{"formula": "ordered Cd0.5Zn0.5PbAs2", "sg": "I-4", "xc": "GGA-PBEsol", "N(E) within ~0.2 eV of EF [states/eV per atom]": 0.081, "Hill-averaged shear modulus GH [GPa]": 21.96, "E_VRH [GPa]": 57.75, "elastic stiffness c11 [GPa]": 69.31, "elastic stiffness c12 [GPa]": 43.12, "elastic stiffness c13 [GPa]": 42.57}